| formula | symmetry | theory | remark | result |
|---|---|---|---|---|
| cobalt(IV) oxide | #12 | r²SCAN+U+rVV10 | - | electron mass within layers 2.8 m_e; electron density of states mass 6.6 m_e; effective density of conduction states at 300 K 4.2e+20 per cm³; distance to the next conduction band of its spin 0.03 eV; hole mass 2.0 m_e; hole mass within layers 2.4 m_e |
| Ni(OH)F | #160 | r²SCAN+U+rVV10 | - | electron mass (in the ab plane) 1.6 m_e; electron mass (along c) 2.1 m_e |
| C24H32FeN2O10 | #2 | r²SCAN+rVV10 | - | electron effective mass 3.70 m_e |
| Ba2CuCl6 | #14 | r²SCAN+rVV10 | - | site moments (Cu) 0.58 μB |
| FeCrSe4 | #12 | r²SCAN+rVV10 | - | states at the Fermi level 0.35 per eV per atom |
| InGeF3 | #11 | r²SCAN+rVV10 | - | density 4.48 g/cm³ |
| Ca4IrAu | #15 | r2SCAN | - | electrons per atom (filled shells, Ir 5d) 8.8; band centre from the Fermi level (filled shells, Ir 5d) -2.07 eV; electrons per atom (filled shells, Au 5d) 9.9; band centre from the Fermi level (filled shells, Au 5d) -4.77 eV |
| Sc2W3Si4 | #62 | r2SCAN | metallic, and in good metals electrons carry most of the heat | bulk over shear modulus 1.73; longitudinal sound speed 6.16 km/s; transverse sound speed 3.52 km/s; mean sound speed 3.91 km/s; Debye temperature 468 K; minimum lattice thermal conductivity 1.2 W/(m K) |
| CmB3O6 | #15 | r2SCAN | - | sizes of spin moments (with spin-orbit coupling, Cm) 6.28 μB |
| Ba2Zn3Si4 | #12 | r2SCAN | - | bulk modulus 62 GPa |
| Li2Fe(PO4)2 | #2 | r²SCAN+U shifted to the HSE06 gap | - | refractive index at long wavelengths 1.91; electronic permittivity 3.65; refractive index at 589 nm 2.21; birefringence at long wavelengths 0.536; birefringence at 589 nm 1.137; onset of direct absorption at 1 per μm 2.52 eV |
| ZnSb2O3Cl2 | #62 | r²SCAN+rVV10 | - | electron mass (along c) 0.83 m_e; electron mass (along b) 1.7 m_e; electron mass (along a) 2.3 m_e |
| RbLaPuCl6 | #163 | r²SCAN+rVV10 | - | nearest neighbours (La–Cl) 2.81 Å; nearest neighbours (Pu–Cl) 2.83 Å; nearest neighbours (Rb–Cl) 3.24 Å |
| CrV5O12 | #5 | r²SCAN+U | - | electron effective mass 1.60 m_e |
| Sr3Pd4Al2 | #12 | r2SCAN | - | nearest neighbours (Pd–Al) 2.52 Å; nearest neighbours (Sr–Pd) 3.12 Å |
| NiAsSe | #29 | r2SCAN | - | mean interband ε2 from 800 to 2500 nm 20 |